Simulation summary

* LaTaN2O [P3221]: PBEsol lowest optical phonon at the zone centre (negative if imaginary) -108.6 cm⁻¹, onset of strong absorption (10 per μm) 1.869 eV, reflectance at 589 nm 33.22 %, refractive index at 589 nm 3.581, extinction coefficient at 589 nm 0.681, refractive index at 193 nm 2.165